DFT results

formula & space group & case & theory & result \\
\hline
SbSe3 & #123 & - & DFT (PBEsol) & heat of formation 0.10 eV per atom \\
RuNiSi2 & Pmc21 & - & DFT (PBEsol) & frequency of the lowest Γ-point optical mode (negative values denote imaginary frequencies) 137.0 cm-1 \\
MoSTe & P3m1 & +0.8% biaxial strain in the (0001) plane & PBE+D3(BJ) & D(E) averaged from about 0.4 eV below to about 0.4 eV above EF 0.110 states/eV per atom; E_strained − E_unstrained 1.505 meV atom⁻¹; average of the two in-plane principal stresses (tension taken as positive) 1.633 GPa \\
ordered Hg0.5Zn0.5SnO2 & #129 & - & DFT (r2SCAN) & D(E) averaged from about 0.4 eV below to about 0.4 eV above EF 0.174 states/eV per atom \\
TaNb5C6 & P-6 & - & DFT (r2SCAN) & volume per atom 12.2 Å³ per atom \\
Mo3SnTe8 & #25 & - & DFT (LDA) & D(E) averaged from about 0.4 eV below to about 0.4 eV above EF 0.377 states/eV per atom \\
ordered Ga0.5Al0.5P0.25As0.75 & #115 & +1% biaxial strain in the (001) plane & DFT (LDA) & effective mass of electrons 0.09 m₀ \\
MnFe2Co & #65 & +3% biaxial strain in the (100) plane & MEAM (force field) & E_strained − E_unstrained 10.49 meV atom⁻¹; average of the two in-plane principal stresses (tension taken as positive) 4.867 GPa \\